- the aqueous cleavage of the Si-O bond of Si(OH)-O at a corner of the cage Si4O6, whose other corners bear H (a cluster model of SiO2) by F⁻, 3 further explicit waters, etchant at 1 mol/L, associative path: LC-ωPBE-D3(BJ)/SMD//B3LYP-D4 (remark: this method missed its lab check) G_rel of the reactant complex (RC) at 25 °C, with the infinitely separated reactants set to zero 15.3 kJ/mol, free energy of the Si–F bond-forming transition state TS1 relative to the isolated reactants at 25 °C 39.9 kJ/mol, free energy of the adduct intermediate relative to the isolated reactants at 25 °C 6.3 kJ/mol, Gibbs energy at 25 °C of the second transition state, where the silicon–oxygen bond breaks, referenced to infinitely separated reactants 13.0 kJ/mol, Gibbs free energy of the product complex relative to the separated reactants at 25 °C -48.6 kJ/mol
- Ge–H bond cleavage in Ge(OH)₃-H by H2O in aqueous solution, associative mechanism, in pure water, 3 extra water molecules treated explicitly: r2SCAN-D4/SMD//B3LYP-D4 (remark: this method missed its lab check) G_rel of the reactant complex (RC) at 25 °C, with the infinitely separated reactants set to zero 7.9 kJ/mol, free energy of the adduct intermediate relative to the isolated reactants at 25 °C 62.5 kJ/mol, G(TS2) − G(separated reactants) for the Ge–H bond-breaking and H-transfer step at 25 °C 116.0 kJ/mol, Gibbs free energy of the product complex relative to the separated reactants at 25 °C -5.9 kJ/mol
- the aqueous cleavage of the Al-O bond of Al(OH)2(H2O)-OSi(OH)3 (a cluster model of a silicate of Al) by two HF, 3 further explicit waters, etchant at 1 mol/L, its parts already together, a path on which the metal first binds the new group: r2SCAN-D4/SMD//B3LYP-D4 (remark: this method missed its lab check; includes the metal's uptake of water; the metal may hold too few waters; forms with a further bridge, which can be much lower, were left out) G_rel of the reactant complex (RC) at 25 °C, with the infinitely separated reactants set to zero -36.4 kJ/mol, G(TS1) − G(separated reactants) for Al–F bond formation with H transfer at 25 °C -10.9 kJ/mol, relative Gibbs energy of intermediate 1 (bond intact, new group other than H2O on the metal center, 25 °C, separated reactants = 0) -74.7 kJ/mol, relative free energy of TS2 at 25 °C (Al-F bond formation, separated reactants taken as zero) -39.3 kJ/mol, relative Gibbs energy ΔG of INT2 (bond uncleaved, incoming non-water group bound to the metal, 25 °C, separated reactants as zero) -97.5 kJ/mol, TS3 Gibbs energy vs. free reactants (2 H transfers, 25 °C) -67.7 kJ/mol
- aqueous-phase hydrolysis of the Si-O linkage by H₃O⁺ in the Si(OSiH₃)(CH₃)₂-OSiH₃ cluster representing a low-κ organosilicate dielectric, with 3 extra explicit water molecules and 1 M etchant, via an associative route: ωB97M-V/SMD//B3LYP-D4 (remark: this method missed its lab check; probably too high, as the hydronium must stay beside the bond) G_rel of the reactant complex (RC) at 25 °C, with the infinitely separated reactants set to zero 33.5 kJ/mol, G(TS1) − G(separated reactants) for Si–O bond formation with H transfer at 25 °C 87.3 kJ/mol, free energy of the adduct intermediate relative to the isolated reactants at 25 °C 79.7 kJ/mol, Gibbs free energy of the product complex relative to the separated reactants at 25 °C 55.3 kJ/mol
- aqueous Si(OH)F₂-OSiH₃ + HF₂⁻ reaction (Si–O cleavage, SiO₂ cluster model), with 3 extra explicit water molecules and 1 M etchant, via an associative route: r2SCAN-D4/SMD//B3LYP-D4 (remark: this method missed its lab check) G_rel of the reactant complex (RC) at 25 °C, with the infinitely separated reactants set to zero 5.9 kJ/mol, free energy of the Si–F bond-forming transition state TS1 relative to the isolated reactants at 25 °C 17.5 kJ/mol, Gibbs free energy of the first intermediate (adduct) relative to the separated reactants at 25 °C -11.9 kJ/mol, G_rel of the second TS (H transfer and Si–F bond formation, 25 °C, zero at the isolated reactants) 17.4 kJ/mol, Gibbs free energy change from the separated reactants to the second intermediate, an adduct, at 25 °C -0.2 kJ/mol, Gibbs free energy of the third intermediate (adduct) relative to the separated reactants at 25 °C -7.5 kJ/mol
- aqueous cleavage of the Zn-O bond of Zn(OH)(H2O)2-OIn(OH)2(H2O) (a cluster model of an oxide of In, Ga, Zn or Sn, such as IGZO or ITO) by water, neat H₂O, hydrolytic route, 3 added explicit H₂O: r2SCAN-D4/SMD//B3LYP-D4 (remark: this method missed its lab check; includes the metal's uptake of water; the metal may hold too few waters; forms with a further bridge, which can be much lower, were left out) G_rel of the reactant complex (RC) at 25 °C, with the infinitely separated reactants set to zero -15.9 kJ/mol, free energy barrier to Zn–O bond breaking measured from the isolated reactants at 25 °C 20.6 kJ/mol, Gibbs free energy of the product complex relative to the separated reactants at 25 °C 0.5 kJ/mol
- cleavage of the Si–O bond in the borosilicate glass model cluster Si(OH)₃-OB(OH)₂ by aqueous H₃PO₄, with 3 extra explicit water molecules and 1 M etchant, via an associative route: ωB97M-V/SMD//B3LYP-D4 (remark: this method missed its lab check) G_rel of the reactant complex (RC) at 25 °C, with the infinitely separated reactants set to zero 8.3 kJ/mol, free energy of the Si–O bond-forming transition state TS1 relative to the isolated reactants at 25 °C 44.7 kJ/mol, free energy of the adduct intermediate relative to the isolated reactants at 25 °C 41.6 kJ/mol, relative Gibbs energy of TS2 (Si-O cleavage and H transfer, 25 °C, separated reactants = 0) 62.3 kJ/mol, Gibbs free energy of the product complex relative to the separated reactants at 25 °C 18.4 kJ/mol
- aqueous cleavage of the B-N bond of B(OH)2-NHBH2 (a cluster model of boron nitride) by acid hydrolysis with H3O⁺, with 3 extra explicit water molecules and 1 M etchant, via an associative route: PBE0-D3(BJ)/SMD//B3LYP-D4 (remark: this method missed its lab check; probably too high, as the hydronium must stay beside the bond) G_rel of the reactant complex (RC) at 25 °C, with the infinitely separated reactants set to zero 28.9 kJ/mol, free energy of the B–O bond-forming transition state TS1 relative to the isolated reactants at 25 °C 67.5 kJ/mol, Gibbs free energy of the first intermediate (adduct) relative to the separated reactants at 25 °C 65.2 kJ/mol, TS2 free energy referenced to the free reactants (H-transfer step, T = 25 °C) 98.8 kJ/mol, Gibbs free energy change from the separated reactants to the second intermediate, an adduct, at 25 °C 70.2 kJ/mol, Gibbs free energy of the product complex relative to the separated reactants at 25 °C 4.9 kJ/mol